Simulation summary

formula; case; method; remark; result
bare Pd(111); ordered monolayer of the carboxylic acid C19H38O2 (R-COOH → RCOO* + ½ H2, R = octadecyl), 3.81 molecules per nm², 1 per cell; rev-vdW-DF2; r2SCAN+rVV10's magnetism here may be an artefact; "gauche defect count of the molecular tails 0 per cell; average number of bonds to the surface 2 per molecule; average O(molecule)–Pd(surface) bond distance 2.10 angstrom"
bare tetragonal SrTiO3(001), SrO-ended; ordered monolayer of the sulfonic acid C8H18O3S (R-SO3H → RSO3* + H*, R = octyl, H* on a surface anion), 3.3 molecules per nm², 1 per cell; rev-vdW-DF2; -; "gauche defect count of the molecular tails 0 per cell; average number of bonds to the surface 4 per molecule; average O(molecule)–Sr(surface) bond distance 2.72 angstrom"
unfunctionalized NiAl(110); ordered monolayer of the thiol C18H38S (R-SH → RS* + ½ H2, R = octadecyl), surface density 4.33 molecules per nm², 1 in each cell; rev-vdW-DF2; -; "gauche defect count of the molecular tails 0 per cell; average number of bonds to the surface 3 per molecule; average S(molecule)–Ni(surface) bond distance 2.27 angstrom; length of the bond between the molecule's sulfur atom and the surface aluminum atom 2.65 angstrom"
pristine Ag(111); ordered monolayer of the phosphonic acid C12H24F3O3P (R-PO(OH)2 → RPO3H* + ½ H2, R = 12,12,12-trifluorododecyl), surface density 3.97 molecules per nm², 2 in each cell; rev-vdW-DF2; -; "gauche defect count of the molecular tails 0 per cell; average number of bonds to the surface 3 per molecule; average O(molecule)–Ag(surface) bond distance 2.38 angstrom"